Calculated properties

PdBe5 (F-43m, cubic), relaxed using the r2SCAN functional by r2SCAN + Boltzmann transport with a constant mean free path (remark: this method missed its lab check) → apparent carrier density from the size of the mean Hall coefficient at 295 K 0.847 ×10²² cm⁻³, Hall mobility at 295 K per nm of mean free path 3.02 cm²/(V s)
a free-standing (112) film of 8 cation layers cut from tetragonal (P42/nmc) Hf0.5Zr0.5O2, indexed on a 3.6 × 3.6 × 5.2 Å cell, Hf and Zr in alternate planes, at +3% biaxial strain, bare by r2SCAN+rVV10 (remark: not checked against measurements; it may have no barrier to the lower form; only metastable) → surface stress along the cell's 5.21 Å edge (positive if tensile) -5.77 N/m, surface stress perpendicular to the cell's 5.21 Å edge (positive if tensile) 3.14 N/m, magnitude of the shear surface stress along the cell's 5.21 Å edge 0.02 N/m
reaction Rh(hfac)* → Rh(CF3C(O)CC(CF3)O)* + H* on Rh(211), hfac: hexafluoroacetylacetonate by harmonic transition-state theory on RPBE//rev-vdW-DF2 → log10 of the forward rate constant in s⁻¹ (200 °C) -1.9, log10 of the forward rate constant in s⁻¹ (300 °C) 0.7, log10 of the forward rate constant in s⁻¹ (400 °C) 2.5, log10 of the backward rate constant in s⁻¹ (300 °C, per site at unit coverages) -1.2
CH2NH2(ads) → CHNH2(ads) + H(ads) on the Co(0001) surface by RPBE//rev-vdW-DF2 (remark: not checked against measurements) → reaction energy (each species adsorbed separately) 0.09 eV